orthorhombic barium metagermanate; rigid-ion Morse (force field); volume: 18 Å³/atom
ZrPt2Si2 [P4/nmm]; PET-OMat-S (machine-learned potential); volume: 16 Å³/atom